{"formula": "gaseous HfI3", "case": "name: hafnium triiodide", "xc": "ωB97X-D3(BJ)", "ZPE [eV]": 0.047}
{"formula": "a-InZnO (In:Zn = 1:3)", "case": "O atom (neighbours Zn at 1.88 Å (which has 3 O), Zn at 2.05 Å (4 O), Zn at 2.06 Å (4 O), In at 2.19 Å (6 O); 3.36 Å from the defect) at an O vacancy holding one H (charge +1; as H on metal; the missing O was bonded to 1 In and 3 Zn; nearest metals Zn at 1.9 Å, Zn at 1.9 Å, Zn at 2.5 Å, In at 2.7 Å and In at 3.3 Å)", "xc": "HSE06 ΔSCF on r2SCAN geometries", "remark": "not checked against measurements; a learned potential made the glass; the structure isn't a minimum in HSE06; without the cell's charged background, about 0.2 eV higher per unit of positive charge", "ΔEB(O 1s) with respect to the pristine-film O average [eV]": 0.59}
{"formula": "Cu(111) (clean surface)", "case": "N atom (in C4H13AlN; bonded to 3 C and Al) of reacted AlH3(NEtMe2) (split into C4H13AlN (on Cu) and H (on Cu)), coverage 1.14 per nm²", "xc": "r2SCAN ΔSCF on r2SCAN+rVV10 geometries", "remark": "not checked against measurements; other products may be lower; the hole is probably overscreened in this small cell", "core-level N 1s binding-energy shift (relative to N bonded to 3 C and Al in gaseous AlH3(NEtMe2), after adding the adsorbate-free surface's work function) [eV]": -0.27, "final-state (screening) part of the N 1s shift (relative to N bonded to 3 C and Al in gaseous AlH3(NEtMe2), after adding the adsorbate-free surface's work function) [eV]": -1.77}
{"formula": "amorphous oxide with a metal composition of In:Ga:Zn = 4:2:3", "case": "O atom (bonded to 2 In and 2 Zn; 2.97 Å from the defect) at interstitial H (charge +1; as a hydroxyl; nearest metals Zn at 2.4 Å, Zn at 2.5 Å, Zn at 2.6 Å, In at 2.8 Å and In at 3.6 Å)", "xc": "r²SCAN", "remark": "such values missed their lab check; a learned potential made the glass; includes a lasting rearrangement of the glass; the sign means little, as η is near 1", "¹⁷O NMR quadrupolar coupling parameter C_Q [MHz]": 2.31, "quadrupolar asymmetry parameter ηQ": 0.98}